DFT results

ZrCo2Ga5 (I4/mmm, #139) | r2SCAN meta-GGA | G-modulus: 76.7 GPa | Young's modulus E: 191 GPa | Poisson's ratio ν: 0.25 | mass density: 8.04 g/cm^3 | incompressibility K: 125 GPa | universal elastic anisotropy index: 0.18
NaAuI6 (P-1, #2) | r2SCAN+rVV10 | G-modulus: 4.5 GPa | Young's modulus E: 11.7 GPa | Poisson's ratio ν: 0.29 | mass density: 5.03 g/cm^3 | incompressibility K: 6.9 GPa | universal elastic anisotropy index: 6.9
Sc2CO (Pmmn, #59) | r2SCAN meta-GGA | G-modulus: 132 GPa | Young's modulus E: 315 GPa | Poisson's ratio ν: 0.20 | mass density: 4.09 g/cm^3 | incompressibility K: 173 GPa | universal elastic anisotropy index: 0.09
Zr5Ag (P4/mmm, #123) | r2SCAN meta-GGA | G-modulus: 39.8 GPa | Young's modulus E: 105 GPa | Poisson's ratio ν: 0.32 | mass density: 7.02 g/cm^3 | incompressibility K: 95.5 GPa | universal elastic anisotropy index: 1.1
Ca2Pd4As3P (P-4m2, #115) | r2SCAN meta-GGA | G-modulus: 21.0 GPa | Young's modulus E: 59.0 GPa | Poisson's ratio ν: 0.41 | mass density: 6.76 g/cm^3 | incompressibility K: 103 GPa | universal elastic anisotropy index: 0.13
La3Ir2CuIn3 (P-62m) | r2SCAN meta-GGA | G-modulus: 34.0 GPa | Young's modulus E: 90.7 GPa | Poisson's ratio ν: 0.33 | mass density: 9.65 g/cm^3 | incompressibility K: 89.2 GPa | universal elastic anisotropy index: 0.45
Ca2Ni2Ag (Immm) | r2SCAN meta-GGA | G-modulus: 26.7 GPa | Young's modulus E: 70.8 GPa | Poisson's ratio ν: 0.33 | mass density: 5.19 g/cm^3 | incompressibility K: 66.3 GPa | universal elastic anisotropy index: 0.96
MgZrO3 (R3c, #161) | r2SCAN meta-GGA | G-modulus: 89.0 GPa | Young's modulus E: 226 GPa | Poisson's ratio ν: 0.27 | mass density: 4.73 g/cm^3 | incompressibility K: 160 GPa | universal elastic anisotropy index: 0.06
La4Mg3Ge (P4/mmm, #123) | r2SCAN meta-GGA | G-modulus: 21.0 GPa | Young's modulus E: 53.4 GPa | Poisson's ratio ν: 0.27 | mass density: 4.83 g/cm^3 | incompressibility K: 38.4 GPa | universal elastic anisotropy index: 0.77
V2Pd8Au (C2/m, #12) | r2SCAN meta-GGA | G-modulus: 63.4 GPa | Young's modulus E: 170 GPa | Poisson's ratio ν: 0.34 | mass density: 11.6 g/cm^3 | incompressibility K: 176 GPa | universal elastic anisotropy index: 0.89
BaCuSi2O6 (I4/mmm, #139) | r2SCAN meta-GGA | G-modulus: 31.5 GPa | Young's modulus E: 84.3 GPa | Poisson's ratio ν: 0.34 | mass density: 4.22 g/cm^3 | incompressibility K: 74.5 GPa | universal elastic anisotropy index: 5.2
Mg2HfZrN4 (P2/m, #10) | r2SCAN meta-GGA | G-modulus: 139 GPa | Young's modulus E: 335 GPa | Poisson's ratio ν: 0.21 | mass density: 6.85 g/cm^3 | incompressibility K: 192 GPa | universal elastic anisotropy index: 0.71
Ca2LaGa4 (Immm) | r2SCAN meta-GGA | G-modulus: 36.6 GPa | Young's modulus E: 88.8 GPa | Poisson's ratio ν: 0.21 | mass density: 4.66 g/cm^3 | incompressibility K: 50.5 GPa | universal elastic anisotropy index: 0.35
WPt5 (Cmmm) | r2SCAN meta-GGA | G-modulus: 89.9 GPa | Young's modulus E: 243 GPa | Poisson's ratio ν: 0.35 | mass density: 20.9 g/cm^3 | incompressibility K: 276 GPa | universal elastic anisotropy index: 0.32
TiNi5Si (P4/mmm, #123) | r2SCAN meta-GGA | G-modulus: 88.0 GPa | Young's modulus E: 230 GPa | Poisson's ratio ν: 0.31 | mass density: 7.48 g/cm^3 | incompressibility K: 201 GPa | universal elastic anisotropy index: 0.28
BaYMg2Au4 (R-3m, #166) | r2SCAN meta-GGA | G-modulus: 23.4 GPa | Young's modulus E: 62.1 GPa | Poisson's ratio ν: 0.33 | mass density: 9.21 g/cm^3 | incompressibility K: 58.3 GPa | universal elastic anisotropy index: 0.20